First-principles data

We ran r²SCAN+rVV10 on Sr2Cu3O4Cl2 [I4/mmm] and found that its ΔHf is -1.8 eV per atom. We ran r²SCAN+rVV10 on BiIn3Te6 [Pm] and found that its ΔHf is -0.3 eV per atom. When PbBaRaTeO6 [R3] is calculated with HSE06 hybrid DFT, the ΔHf is -1.9 eV per atom. We ran r2SCAN meta-GGA on MoZnCa2O6 [R3] and found that its ΔHf is -2.5 eV per atom. When AlAg2BS4 [Pc] is calculated with r2SCAN meta-GGA, the ΔHf is -0.6 eV per atom. We ran r²SCAN+rVV10 on Tl2BO4F [P-3m1] and found that its ΔHf is -1.3 eV per atom. When LiRbSiP2 [P21/c] is calculated with r²SCAN+rVV10, the ΔHf is -0.6 eV per atom. When ordered K0.5Na0.5FeSe2 [I-4] is calculated with r²SCAN+rVV10, the ΔHf is -0.8 eV per atom.